First-principles data

Calculations on a two-dimensional crystal of ordered HfS0.75Te0.75Se0.5 (-2% biaxial strain in its plane) with WC (remark: doubtful) yield a work function of 5.07 eV.
With vdW-DF-cx, we obtain for a two-dimensional crystal of TaRe2S5Se (remark: doubtful) a work function of 4.71 eV.
With DFT-PBE, we obtain for a sheet of MnBiInTe4 (remark: doubtful) a work function of 4.94 eV.
Calculations on a two-dimensional crystal of WSe2 (tungsten(IV) selenide) with DFT-PBEsol yield a work function of 4.96 eV.
Calculations on a two-dimensional crystal of NbTe2 (niobium(IV) telluride) with revPBE yield a work function of 4.94 eV.
Calculations on a two-dimensional crystal of TaWSe2S2 with DFT-r2SCAN (remark: doubtful) yield a work function of 5.64 eV.
With TPSS, we obtain for a two-dimensional crystal of ZrTe5 (zirconium pentatelluride) a work function of 4.40 eV.
With DFT-r2SCAN, we obtain for a sheet of YH a work function of 3.84 eV.
With DFT-PBEsol, we obtain for a two-dimensional crystal of TaTeSe (on the lattice of MoTeSe) a work function of 4.93 eV.
Calculations on a two-dimensional crystal of ordered SnPtS2Te1.5Se0.5 with DFT-PBE (remark: doubtful) yield a work function of 4.66 eV.
With DFT-PBEsol, we obtain for a sheet of CuTeMoO6 a work function of 7.12 eV.
Calculations on a two-dimensional crystal of MoS2 (molybdenum(IV) sulfide) with DFT-PBE yield a work function of 5.78 eV.
With DFT-r2SCAN, we obtain for a two-dimensional crystal of SnSSe (on the lattice of WSSe) (remark: doubtful) a work function of 5.42 eV.
Calculations on a two-dimensional crystal of ZrSeTe (-1% biaxial strain in its plane) with PW91 yield a work function of 4.99 eV.
With revPBE, we obtain for a sheet of VZrSe4 a work function of 5.48 eV.
With DFT-PBEsol, we obtain for a two-dimensional crystal of ZrSnSe4 (+2.4% uniaxial strain in its plane, at right angles to a shortest lattice vector) a work function of 5.81 eV.